First-principles data

[r²SCAN + SOC] monoclinic AgPaSe3 in C2/m: spin splitting of the valence band = 0.00 meV, spin-splitting parameter α of the valence band = 0.00 eV Å, CB spin splitting = 0.00 meV, spin-splitting parameter α of the conduction band = 0.00 eV Å
[r²SCAN + SOC] cubic Na4Ga3Si3O12Cl in P-43n: spin splitting of the valence band = 0.00 meV, CB spin splitting = 0.00 meV
[r²SCAN + SOC] monoclinic C4H10Bi in P21/c: spin splitting of the valence band = 0.00 meV, spin-splitting parameter α of the valence band = 0.00 eV Å, CB spin splitting = 0.00 meV, spin-splitting parameter α of the conduction band = 0.00 eV Å
[r²SCAN + SOC] monoclinic C22H28F2O9 in C2: spin splitting of the valence band = 0.00 meV, CB spin splitting = 0.00 meV
[r²SCAN + SOC] monoclinic Na2NiRh2S6 in C2/m: spin splitting of the valence band = 0.00 meV, spin-splitting parameter α of the valence band = 0.00 eV Å, CB spin splitting = 0.00 meV, spin-splitting parameter α of the conduction band = 0.00 eV Å
[r²SCAN + SOC] orthorhombic Bi2Se2S in Pnma: spin splitting of the valence band = 0.00 meV, spin-splitting parameter α of the valence band = 0.00 eV Å, CB spin splitting = 0.00 meV, spin-splitting parameter α of the conduction band = 0.00 eV Å
[r²SCAN + SOC] monoclinic NaLiHgTe2 in C2/m: spin splitting of the valence band = 0.00 meV, spin-splitting parameter α of the valence band = 0.00 eV Å, CB spin splitting = 0.00 meV, spin-splitting parameter α of the conduction band = 0.00 eV Å
[r²SCAN + SOC] monoclinic Ag2PdP2O7 in C2/c: spin splitting of the valence band = 0.00 meV, spin-splitting parameter α of the valence band = 0.00 eV Å, CB spin splitting = 0.00 meV, spin-splitting parameter α of the conduction band = 0.00 eV Å
[r²SCAN + SOC] CsTiO(AsO4) in Pna21: spin splitting of the valence band = 0.00 meV, CB spin splitting = 0.00 meV
[r²SCAN + SOC] Ba3InB9O18 in P63/m: spin splitting of the valence band = 0.00 meV, spin-splitting parameter α of the valence band = 0.00 eV Å, CB spin splitting = 0.00 meV, spin-splitting parameter α of the conduction band = 0.00 eV Å
[r²SCAN + SOC] orthorhombic BaAgScTe2Se in Cmcm: spin splitting of the valence band = 0.00 meV, spin-splitting parameter α of the valence band = 0.00 eV Å, CB spin splitting = 0.00 meV, spin-splitting parameter α of the conduction band = 0.00 eV Å
[r²SCAN + SOC] K8Br5Cl3 in R-3m: spin splitting of the valence band = 0.00 meV, spin-splitting parameter α of the valence band = 0.00 eV Å, CB spin splitting = 0.00 meV, spin-splitting parameter α of the conduction band = 0.00 eV Å
[r²SCAN + SOC] triclinic Ca5Sn3S11 in P-1: spin splitting of the valence band = 0.00 meV, spin-splitting parameter α of the valence band = 0.00 eV Å, CB spin splitting = 0.00 meV, spin-splitting parameter α of the conduction band = 0.00 eV Å
[r²SCAN + SOC] C6H12N2O4 in P21: spin splitting of the valence band = 3 meV, CB spin splitting = 0.00 meV
[r²SCAN + SOC] Lu2TiO5 in C2/c: spin splitting of the valence band = 0.00 meV, spin-splitting parameter α of the valence band = 0.00 eV Å, CB spin splitting = 0.00 meV, spin-splitting parameter α of the conduction band = 0.00 eV Å
[r²SCAN + SOC] trigonal Sr3Ga3Ge2TaO14 in P321: spin splitting of the valence band = 12 meV, CB spin splitting = 0.00 meV, spin-splitting parameter α of the conduction band = 0.05 eV Å
[r²SCAN + SOC] Ag5AsSe4 in P1: spin splitting of the valence band = 35 meV, spin-splitting parameter α of the valence band = 0.20 eV Å, CB spin splitting = 0.00 meV, spin-splitting parameter α of the conduction band = 0.11 eV Å
[r²SCAN + SOC] orthorhombic InSb(P2O7)2 in Pna21: spin splitting of the valence band = 0.00 meV, CB spin splitting = 0.00 meV
[r²SCAN + SOC] Y2SiO4S in Pbcm: spin splitting of the valence band = 0.00 meV, spin-splitting parameter α of the valence band = 0.00 eV Å, CB spin splitting = 0.00 meV, spin-splitting parameter α of the conduction band = 0.00 eV Å
[r²SCAN + SOC] monoclinic CaIn2I2Br2 in C2/m: spin splitting of the valence band = 0.00 meV, spin-splitting parameter α of the valence band = 0.00 eV Å, CB spin splitting = 0.00 meV, spin-splitting parameter α of the conduction band = 0.00 eV Å
[r²SCAN + SOC] tetragonal YAgMgF6 in P42nm: spin splitting of the valence band = 0.00 meV, CB spin splitting = 0.00 meV
[r²SCAN + SOC] tetragonal CeHg2F8 in I-42m: spin splitting of the valence band = 39 meV, CB spin splitting = 15 meV, spin-splitting parameter α of the conduction band = 0.06 eV Å
[r²SCAN + SOC] rhombohedral Bi5Ga3Cl12 in R-3c: spin splitting of the valence band = 0.00 meV, spin-splitting parameter α of the valence band = 0.00 eV Å, CB spin splitting = 0.00 meV, spin-splitting parameter α of the conduction band = 0.00 eV Å
[r²SCAN + SOC] rhombohedral Ag4CuCl5 in R3m: spin splitting of the valence band = 0.00 meV, CB spin splitting = 0.00 meV
[r²SCAN + SOC] monoclinic C12H8Cl2N4Pd in P21/c: spin splitting of the valence band = 0.00 meV, spin-splitting parameter α of the valence band = 0.00 eV Å, CB spin splitting = 0.00 meV, spin-splitting parameter α of the conduction band = 0.00 eV Å
[r²SCAN + SOC] monoclinic BaSnS2 in P21/m: spin splitting of the valence band = 0.00 meV, spin-splitting parameter α of the valence band = 0.00 eV Å, CB spin splitting = 0.00 meV, spin-splitting parameter α of the conduction band = 0.00 eV Å
[r²SCAN + SOC] orthorhombic YAgOS in Pcca: spin splitting of the valence band = 0.00 meV, spin-splitting parameter α of the valence band = 0.00 eV Å, CB spin splitting = 0.00 meV, spin-splitting parameter α of the conduction band = 0.00 eV Å
[r²SCAN + SOC] Na3ScAl2Se6 in C2/m: spin splitting of the valence band = 0.00 meV, spin-splitting parameter α of the valence band = 0.00 eV Å, CB spin splitting = 0.00 meV, spin-splitting parameter α of the conduction band = 0.00 eV Å
[r²SCAN + SOC] C14H17NO6S in P-1: spin splitting of the valence band = 0.00 meV, spin-splitting parameter α of the valence band = 0.00 eV Å, CB spin splitting = 0.00 meV, spin-splitting parameter α of the conduction band = 0.00 eV Å
[r²SCAN + SOC] triclinic C12H28O4P2PtS4 in P-1: spin splitting of the valence band = 0.00 meV, spin-splitting parameter α of the valence band = 0.00 eV Å, CB spin splitting = 0.00 meV, spin-splitting parameter α of the conduction band = 0.00 eV Å
[r²SCAN + SOC] monoclinic Al4GeO8 in C2/m: spin splitting of the valence band = 0.00 meV, spin-splitting parameter α of the valence band = 0.00 eV Å, CB spin splitting = 0.00 meV, spin-splitting parameter α of the conduction band = 0.00 eV Å
[r²SCAN + SOC] monoclinic RbK2InBr4 in P2/m: spin splitting of the valence band = 0.00 meV, spin-splitting parameter α of the valence band = 0.00 eV Å, CB spin splitting = 0.00 meV, spin-splitting parameter α of the conduction band = 0.00 eV Å